Simulation summary

crystal, space group, case, method, remark, result
amorphous Ga-Zn oxide (Ga:Zn = 1:2), -, "Zn atom (bonded to 4 O; 3.89 Å from the defect) at an O vacancy (charge +2; the missing O was bonded to 1 Ga and 2 Zn; nearest metals Zn at 2.1 Å, Zn at 2.1 Å, Ga at 2.5 Å, Zn at 2.9 Å and Zn at 3.3 Å)", LAK on r2SCAN geometries, such values missed their lab check; a learned potential made the glass; includes a lasting rearrangement of the glass, nuclear quadrupole coupling constant C_Q of ⁶⁷Zn -26.3 MHz
amorphous indium gallium zinc oxide with an atomic ratio of In:Ga:Zn = 1:3:6, -, "O atom (bonded to 4 Zn at 1.93 to 2.07 Å), pristine, quenched model 8", HSE06 on r2SCAN geometries, such values missed their lab check; a learned potential made the glass, C_Q(¹⁷O) 0.98 MHz
the gas-phase protolysis SiH(N(CH3)2)(NH2)2 + NH3 → Si(N(CH3)2)(NH2)3 + H2, -, -, PW6B95-D3(BJ)//ωB97X-D3(BJ), the same calculation in ωB97M-V missed its lab check on activation energies, ΔH‡(298 K) relative to separated reactants on the singlet surface 140.8 kJ mol⁻¹
the reaction Rh(acac)(CO)2* → Rh(acac)(CO)* + CO* on Rh(211) precovered with 7.3 CO per nm², -, "1.78 nm² cell, acac: acetylacetonate", rev-vdW-DF2, this method missed its lab check on clean surfaces' barriers; it binds differently on the clean surface, "change in apparent activation energy relative to the clean surface, both measured from the gas phase 1.82 eV"
alpha-quartz SiO2, P3221, "Ga_Si-Na_i pair, most favourable atomic arrangement for each defect charge", r2SCAN, the supercell may bias an open shell's anisotropy; not checked against measurements, "strain derivative of the defect formation energy, dE_f/dε, for biaxial tension in the (001) plane, q = +1, E_F at the VBM -111 meV/%; lowest slope of formation energy vs. tensile strain among defect orientations, uniaxial stress along [100], charge +1, Fermi level at the valence band maximum -83 meV/%; max. dE_f/dε over orientations (uniaxial stress ∥ [100], tensile ε > 0, q = +1, E_F = E_VBM) 9 meV/%"
TaSi2, P6222, "Hf_Si defect, chemical potentials bounded by the elemental phases or spontaneous vacancy formation, competing compounds not considered", r2SCAN, not checked against measurements, "Hf impurity formation energy in the Ta-rich limit, referenced to bulk Hf 1.09 eV; Hf impurity formation energy in the Si-rich limit, referenced to bulk Hf 1.78 eV"
ordered AlSb0.125As0.875, F-43m, "Cr_Al defect, ordered alloy, 16e, local environment 3As+1Sb, average bond 2.49 Å", HSE06, this method missed its lab check on levels, zero-phonon line (ZPL) for hole capture at q = -1 0.93 eV
CH2CHO adsorbed on Pt(111), -, -, optB88-vdW//rev-vdW-DF2, the same calculation in rev-vdW-DF2 missed its lab check, "formation energy E_f with respect to gaseous CH4, H2O and H2 2.15 eV"